Simulation summary

NbHfCN (space group #156) by PBE -> theoretical density 10.38 g/cm3, nearest-neighbor distance averaged over all atoms 2.277 Å, a-axis length 3.084 Å, c-axis lattice parameter 5.774 Å, mean Hf-site bond distance (CN = 6) 2.316 Å
scandium yttrium nitride ScYN2 (space group #5) by PBE -> theoretical density 5.108 g/cm3, nearest-neighbor distance averaged over all atoms 2.295 Å, a-axis length 5.787 Å, unit-cell parameter b 10.02 Å, c-axis lattice parameter 5.783 Å, β (conventional cell) 109.6 degrees